- zinc-blende InAs (space group F-43m), Ta on In's site, charge +2: DFT-PBEsol (remark: from a small supercell, whose images affect the defect strongly; the host's gap nearly or wholly closes in this functional) Ta–As bond-stretching force constant (4 nearest As neighbours) 8.9 eV/Å²